Calculated properties

crystal, space group, functional, result
tetragonal GaMg2Rh5Si2, "P4/mbm, #127", r²SCAN, mean Bader effective charge Q_B of Mg 1.64 e; mean Bader effective charge Q_B of Rh -1.13 e; mean Bader effective charge Q_B of Ga 0.47 e; mean Bader effective charge Q_B of Si 0.94 e
triclinic C12H28N2O4Pd, "P-1, #2", r2SCAN+rVV10, mean Bader effective charge Q_B of N -1.07 e; mean Bader effective charge Q_B of H 0.06 e; mean Bader effective charge Q_B of Pd 0.82 e; mean Bader effective charge Q_B of C 0.38 e; mean Bader effective charge Q_B of O -1.23 e
tetragonal SbTiZn, "P4/nmm, #129", r²SCAN, mean Bader effective charge Q_B of Ti 1.01 e; mean Bader effective charge Q_B of Zn -0.08 e; mean Bader effective charge Q_B of Sb -0.93 e
orthorhombic Au6Cu5Pt, "Immm, #71", r²SCAN, mean Bader effective charge Q_B of Pt -0.28 e; mean Bader effective charge Q_B of Cu 0.39 e; mean Bader effective charge Q_B of Au -0.27 e
monoclinic Sc3Zr2, "C2/c, #15", r²SCAN, mean Bader effective charge Q_B of Sc 1.00 e; mean Bader effective charge Q_B of Zr -1.51 e
triclinic C10H10N2S6, "P-1, #2", r2SCAN+rVV10, mean Bader effective charge Q_B of C 0.04 e; mean Bader effective charge Q_B of H 0.05 e; mean Bader effective charge Q_B of N -1.28 e; mean Bader effective charge Q_B of S 0.29 e
orthorhombic AuRbS, "Cmcm, #63", r2SCAN+rVV10, mean Bader effective charge Q_B of Rb 0.81 e; mean Bader effective charge Q_B of Au -0.06 e; mean Bader effective charge Q_B of S -0.76 e
triclinic C10H28Co2N2O18, "P-1, #2", r2SCAN+U+rVV10, mean Bader effective charge Q_B of N -0.52 e; mean Bader effective charge Q_B of H 0.41 e; mean Bader effective charge Q_B of Co 1.47 e; mean Bader effective charge Q_B of C 0.84 e; mean Bader effective charge Q_B of O -1.21 e
orthorhombic F4RbTi, "Cmcm, #63", r2SCAN+U, mean Bader effective charge Q_B of Rb 0.92 e; mean Bader effective charge Q_B of Ti 2.22 e; mean Bader effective charge Q_B of F -0.79 e
monoclinic Cu2MgSr8, "C2/m, #12", r²SCAN, mean Bader effective charge Q_B of Sr 0.91 e; mean Bader effective charge Q_B of Mg -2.33 e; mean Bader effective charge Q_B of Cu -2.46 e
orthorhombic ordered Sr0.75Ca0.25Te, "Cmmm, #65", r2SCAN+rVV10, mean Bader effective charge Q_B of Sr 1.48 e; mean Bader effective charge Q_B of Ca 1.50 e; mean Bader effective charge Q_B of Te -1.48 e
tetragonal HfPdZn, "P4/mmm, #123", r²SCAN, mean Bader effective charge Q_B of Hf 1.43 e; mean Bader effective charge Q_B of Pd -1.12 e; mean Bader effective charge Q_B of Zn -0.31 e
monoclinic ordered PtSe0.5S1.5, "C2/m, #12", r2SCAN+rVV10, mean Bader effective charge Q_B of Pt 0.45 e; mean Bader effective charge Q_B of Se -0.05 e; mean Bader effective charge Q_B of S -0.28 e
tetragonal ErSi2, -, r²SCAN, mean Bader effective charge Q_B of Er 1.55 e; mean Bader effective charge Q_B of Si -0.78 e
rhombohedral Cs3HgI3, "R-3, #148", r2SCAN+rVV10, mean Bader effective charge Q_B of Cs 0.82 e; mean Bader effective charge Q_B of Hg -0.05 e; mean Bader effective charge Q_B of I -0.80 e
tetragonal Ir6ScTa, "P4/mmm, #123", r²SCAN, mean Bader effective charge Q_B of Sc 1.64 e; mean Bader effective charge Q_B of Ta 1.80 e; mean Bader effective charge Q_B of Ir -0.57 e